Calculated properties

The S PKA in molybdenum disulphide (2H phase, one run with a 8.29 eV PKA bonded to 3 Mo atoms, 150-atom cell at 0 K, r2SCAN+rVV10 lattice constants, PKA launched ~3° off [000-1] and 128° from the vector to a bonded neighbour, aimed 0.2 Å wide of the Mo atom 4.7 Å in front) was studied in r²SCAN molecular dynamics (remark: an atom ends near the limit at which its site counts as vacant), where its number of vacant Mo sites left equals 0.00 and its number of vacant S sites left equals 0.00.